Computed values

- tetragonal Ag2 Be1 S4 Sn1 [I-42m, tetragonal], Ga_Sn defect, substitution level 1/4: r²SCAN unit cell dimension a 5.213 Å, unit cell dimension c 12.21 Å, average nearest-neighbor distance at the 4-coordinate dopant site 2.299 Å, change in average atomic volume -1.962 %
- monoclinic BaIrO3 [C2/m], Co substituting for Ir (site 2 of 4), 1 in 6: r²SCAN unit cell dimension a 10.00 Å, b-axis length 5.741 Å, unit cell dimension c 14.91 Å, average nearest-neighbor distance at the 6-coordinate dopant site 1.921 Å, change in average atomic volume -1.895 %
- sulphotsumoite (Bi3Te2S): r2SCAN+rVV10 unit cell dimension a 4.327 Å, unit cell dimension c 23.75 Å [experiment: a = 4.316, c = 23.43 Å (sulphotsumoite)]
- rhombohedral Pt3 Se4 [R-3m, rhombohedral], P_Se defect (site 2 of 2), substitution level 1/16: r2SCAN+rVV10 unit cell dimension a 3.733 Å, unit cell dimension c 34.85 Å, average nearest-neighbor distance at the 3-coordinate dopant site 2.236 Å, change in average atomic volume 0.165 %
- Cs2Ca2PAs [P4mm], La substituting for Ca, 1 in 8: r²SCAN unit cell dimension a 5.197 Å, unit cell dimension c 8.105 Å, average nearest-neighbor distance at the 4-coordinate dopant site 2.944 Å, change in average atomic volume 1.364 %
- orthorhombic Cu5 Pt7 [Pmm2, orthorhombic], Co_Pt defect (site 5 of 5), x_Co = 4.76%: r²SCAN unit cell dimension a 2.718 Å, b-axis length 8.093 Å, unit cell dimension c 7.508 Å, average nearest-neighbor distance at the 12-coordinate dopant site 2.695 Å, change in average atomic volume -0.609 %
- V2Al3, (100) film, about 9 Å thick ({310} on the underlying cubic axes): PBEsol unit cell dimension a 3.903 Å, b-axis length 6.017 Å, mean NN distance 2.539 Å, out-of-plane distance between the outermost atoms 7.663 Å
- monoclinic Ga1 I5 Na4 [C2/m, monoclinic]: HSE06 unit cell dimension a 15.33 Å, b-axis length 4.612 Å, unit cell dimension c 11.32 Å, crystal density 3.796 g/cm^3, mean NN distance 3.252 Å, β (conventional cell) 119.5 deg